{"formula": "polar Pca2₁ phase of ZrO2 with 6.25 cat.% Y and compensating vacancies on 1.56% of O sites", "case": "Zr30Y2O63 SQS (one configuration), (111) film strained biaxially by 0%, collective polarization reversal, o-t-o path", "xc": "r2SCAN+rVV10", "cell volume per cation at the saddle point [Å^3]": 34.21, "calculated electronic band gap (at the transition state) [eV]": 4.07}
{"formula": "alpha-Al2O3", "case": "Ru_Al, spin-polarized, total moment 2 μB at charge state +1 and 1 μB at charge state 0", "xc": "HSE06 + one-dimensional multiphonon theory", "remark": "from an extrapolated curve; depends on where the coupling is taken; such values missed their lab check badly, and real capture can be far faster", "hole capture cross-section σp at 300 K via direct multiphonon emission, defect charge q = 0 before capture [cm²]": 9.2e-21, "hole capture cross-section σp at 150 K via direct multiphonon emission, defect charge q = 0 before capture [cm²]": 9e-21, "hole capture cross-section σp at 450 K via direct multiphonon emission, defect charge q = 0 before capture [cm²]": 1.7e-20, "hole trapping coefficient at 300 K via direct multiphonon emission, trap charge state 0 prior to capture [cm³/s]": 7.3e-14, "Ea of the hole-capture cross-section σp(T) around 300 K (initial charge state q = 0) [eV]": 0.02}
{"formula": "H2O on hydroxylated α-quartz SiO2(0001) with 9.7 geminal (Q2) silanols per nm²", "case": "molecular adsorbate, areal density 0.70 nm⁻²", "xc": "RPA@PBEsol//r2SCAN+rVV10", "remark": "the same calculation in CCSD(T)-corrected RPA+rSE missed its lab check", "adsorption energy (negative if bound) [eV]": -0.37}
{"formula": "AlH2(acac) surface species on the (111) facet of Cu", "case": "acac: acetylacetonate", "xc": "detailed balance with unit sticking on rev-vdW-DF2", "remark": "this method missed its lab check on binding energies; some starts fell apart, so it may be short-lived", "log10 of the desorption rate constant in s⁻¹ at 200 °C": 3.1, "log10 of the desorption rate constant in s⁻¹ at 300 °C": 5.6, "log10 of the desorption rate constant in s⁻¹ at 400 °C": 7.4}
{"formula": "Si", "sg": "No. 227", "case": "interstitial K at the intrinsic stacking fault on (111), net charge +1 e", "xc": "HSE06 on r2SCAN geometries (VASP)", "remark": "not checked against measurements", "segregation energy for the most stable site in the planar fault, with negative values meaning binding [eV]": -1.559}
{"formula": "gaseous C2F5CN", "case": "name: pentafluoropropionitrile", "xc": "binary-encounter-Bethe (BEB) theory on Hartree-Fock orbitals with an ωB97M-V threshold", "remark": "not checked against measurements; its ionization threshold is unsure", "electron kinetic energy at the ionisation cross-section peak (E_peak) [eV]": 118}
{"formula": "interstitial O in amorphous InGaZnO4 of low density (5.24 g/cm³)", "case": "at a site where it rests at charge 0 as a peroxide ion, with O bonded to Zn at 2.11 Å, In at 2.21 Å, and O bonded to Ga at 1.90 Å, In at 2.25 Å, Fermi level at the conduction band minimum, against ½O2", "xc": "HSE", "remark": "a learned potential made the glass; not checked against measurements, and a related check on crystals missed; a single hole may be bound too weakly; one site in one model", "formation energy in charge state -1 [eV]": 0.10}
{"formula": "amorphous HfO2 surface with an OH density of 6.7 nm⁻²", "case": "(cyclopentadienyl)tris(dimethylamido)hafnium adsorbed on a full inhibitor layer of butyltrihydroxysilane (bound by Si(nBu)(OH)3 + OH* → SiC4H11O3* + H2O; 4.2 per nm²), less one molecule per cell,, 1.19 nm² of surface per supercell", "xc": "transition-state theory on ωB97M-V//r2SCAN+rVV10", "remark": "not checked against measurements; one patch of a glass that a learned potential made; the reference layer relaxed to a lower form; with estimated vibrations", "Arrhenius E_des for intact molecular desorption at 250 °C [eV]": 0.97, "lg(k_des/s⁻¹), molecular desorption, T = 150 °C": 7.5, "lg(k_des/s⁻¹), molecular desorption, T = 250 °C": 9.7, "lg(k_des/s⁻¹), molecular desorption, T = 350 °C": 11.2}
{"formula": "Ru(0001), with a quarter layer of O in hcp hollows (2×2)", "case": "N atom (bonded to 2 H and C, and to Ru of the surface; donating an H bond to O) of intact adsorbed BuNH2, coverage 0.99 per nm²", "xc": "r2SCAN on r2SCAN+rVV10 geometries", "net Bader charge of the nitrogen atom in the ground state [e]": -1.18, "final-state partial charge on N from Bader analysis, including the charge of the core hole [e]": -1.27, "extra electrons in the adsorbate's Bader volumes with the core hole relative to the ground state (overestimate of charge transfer)": 0.38}
{"formula": "nitrogen vacancy near the SiO2/GaN(1-100) interface", "case": "0.6 Å into GaN from interface 2, local environment 3 Ga + 1 Si", "xc": "HSE", "remark": "one site in one model; a metastable level; the defect moves or rebonds away from this site; includes a wider rearrangement of the stack; not converged with the cell's size; this method missed its lab check", "energy of the +3/+2 transition level relative to the valence-band edge of GaN [eV]": 1.61, "E_CBM(GaN) − ε(+3/+2) [eV]": 1.60, "defect level (+3/+2) above EV of a-SiO2 [eV]": 2.88, "thermodynamic transition level (+3/+2), energy below the conduction band minimum of amorphous SiO2 [eV]": 4.59, "energy of the +2/+1 transition level relative to the valence-band edge of GaN [eV]": 1.02, "E_CBM(GaN) − ε(+2/+1) [eV]": 2.19}
{"formula": "wurtzite ZnO", "sg": "No. 186", "case": "S_O-Na_Zn associate, net charge +3 e", "xc": "r²SCAN", "remark": "such values missed their lab check, which had only other elements", "defect-induced change in the 2p binding energy of one zinc atom 3.1 Å from the center of the defect (initial-state model, relative to the perfect crystal) [eV]": 1.62, "defect-induced change in the 2p binding energy of one zinc atom 3.3 Å from the center of the defect (initial-state model, relative to the perfect crystal) [eV]": 2.07, "defect-induced change in the 2p binding energy of one zinc atom 3.4 Å from the center of the defect (initial-state model, relative to the perfect crystal) [eV]": 2.08, "ΔEB(Zn 2p) relative to the perfect crystal (initial state, mean of 2 atoms 3.6 Å from the defect centre) [eV]": 0.91, "ΔEB(Zn 2p) relative to the perfect crystal (initial state, mean of 2 atoms 4.1 Å from the defect centre) [eV]": 2.44}
{"formula": "amorphous InGaO_x (In/Ga = 1/1)", "case": "O atom (neighbours In at 2.02 Å (which has 4 O), In at 2.06 Å (5 O), In at 2.16 Å (6 O)), defect-free quenched configuration #1", "xc": "r²SCAN", "remark": "not checked against measurements; a learned potential made the glass", "initial-state ΔBE(O 1s) vs. the O mean in the defect-free film [eV]": -0.29}
{"formula": "native oxide of tungsten, modeled as amorphous WO3 with 4.1 OH per nm²", "case": "reaction Mo(C6H6)2 → Mo(C6H6)* + C6H6, 1.46 nm² of surface per supercell", "xc": "HSE06-D3(BJ)//r2SCAN+rVV10", "remark": "r2SCAN+rVV10 missed its lab check on barriers; a lower path may exist; a structure isn't fully relaxed; from a constrained structure, not a true saddle; its electronic state is in doubt; may be too low, as electrons probably enter the slab's coarsely sampled conduction band; one patch of a glass that a learned potential made", "transition-state energy referenced to the reactants at infinite separation [eV]": 0.00}
{"formula": "HCl-dosed m-ZrO2(-111), initially clean, at an uptake of 10.5 HCl nm⁻²", "case": "periodic surface cell, 1.33 nm² in area", "xc": "r2SCAN+rVV10", "remark": "a rebuilt layer, which a real surface needn't reach; from a provisional projection", "baseline mean ICOHP per surviving Zr–O back bond, prior to modification, surface Zr that goes on to bond 1 added Cl [eV]": -4.08, "⟨ICOHP⟩ of intact Zr–O backbonds, after modification, surface Zr with 1 added Cl [eV]": -4.10}
{"formula": "removal of CF3 from gaseous SnH3(CF3) to leave SnH3", "xc": "B2GP-PLYP-D3(BJ)//ωB97X-D3(BJ)", "remark": "not checked against measurements", "ΔE_diss(0 K) [eV]": 2.81}
{"formula": "gas-phase dissociative ionization e⁻ + HfF2(NMe2) → HfF(NMe2) + F⁺ + 2 e⁻", "xc": "PBE0-D3(BJ)//ωB97X-D3(BJ)", "remark": "not checked against measurements", "Eth (thermochemical, 0 K) [eV]": 24.22}
{"formula": "adlayer of EtCp on Ni/Si-terminated NiSi(010) (axes b < a < c)", "case": "slab area 1.73 × 10⁻¹⁴ cm² per cell", "xc": "RPBE//rev-vdW-DF2", "remark": "not checked against measurements", "average formation energy per adsorbate with respect to CH4 and H2 gases, 4.6 adsorbates/nm² [eV]": 9.12}
{"formula": "the gas-phase dissociation LaBr3⁺ → LaBr2 + Br⁺", "xc": "ωB97M-V//ωB97X-D3(BJ)", "remark": "not checked against measurements", "dissociation energy (T = 0 K) [eV]": 6.93}
{"formula": "reaction Co(EtCp)2(g) + AlH3(N(CH3)3)(g) → CoAl(s) + 3/4 CH2CHCCH(g) + 13/2 C2H4(g) + HCN(g)", "xc": "ωB97M(2) with measured sublimation enthalpies and rev-vdW-DF2's formation energy of the solid", "remark": "the same calculation in ωB97M-V missed its lab check", "ΔrH(298 K) [eV]": 6.13}
{"formula": "pristine AlN(10-10)", "case": "ordered monolayer of the thiol C18H38S (R-SH → RS* + H*, R = octadecyl, H* on a surface anion), molecules packed at 3.24 per nm², 1 to a cell", "xc": "rev-vdW-DF2", "gauche defect count of the molecular tails [per cell]": 0, "number of adsorbate–surface bonds averaged over the molecules [per molecule]": 2, "average adsorbate–substrate bond length d(S–Al) [Å]": 2.46}
{"formula": "amorphous 5:1:6 indium-gallium-zinc oxide", "case": "Zn atom (bonded to 4 O at 1.93 to 2.14 Å), defect-free quenched configuration #3", "xc": "LAK on r2SCAN geometries", "remark": "such values missed their lab check; a learned potential made the glass", "⁶⁷Zn C_Q [MHz]": -17.4}
{"formula": "bare WC(0001), ending in W", "case": "etch step CH3F(g) → CH2 (on 3 W) + F (on 1 W) + H (on 3 W) (CH3F breaking its C-F bond), periodic surface cell, 0.88 nm² in area", "xc": "r2SCAN+rVV10", "remark": "the saddle may be that of another motion", "q_Bader(W, reacting atom) at the TS [e]": 0.93, "q_Bader(C, reacting atom) at the TS [e]": 0.21, "q_Bader(F, reacting atom) at the TS [e]": -0.69}
{"formula": "amorphous In2O3 (a-In2O3)", "case": "In atom (bonded to 5 O; 3.93 Å from the defect) at interstitial H (charge +1; as a hydroxyl; nearest metals In at 2.4 Å, In at 2.4 Å, In at 2.8 Å, In at 2.9 Å and In at 3.3 Å)", "xc": "r²SCAN", "remark": "not checked against measurements; a learned potential made the glass; without the cell's charged background, about 0.2 eV higher per unit of positive charge; with the core hole its sign may differ", "initial-state ΔBE(In 1s) vs. the In mean in the defect-free film [eV]": 0.14, "initial-state In 1s core-level binding energy shift relative to the same atom in the defect-free structure [eV]": 0.08}
{"formula": "gas-phase ion-pair formation e⁻ + SiBr(NMe2)2 → SiBr(NMe2)⁺ + NMe2⁻ + e⁻", "xc": "r2SCAN-D4//ωB97X-D3(BJ)", "remark": "not checked against measurements", "Eth (thermochemical, 0 K) [eV]": 9.78}